Crystal  Space group  Method  Remark  Formation energy from the elements [eV per atom]
Ca₄Ga₆O₁₃  I4̄3m  DFT-LDA  doubtful: it includes the strain energy of another functional's geometry  -2.60
AgZn₂InS₄  I4̄2m  PBEsol+D3(BJ)  -  -0.66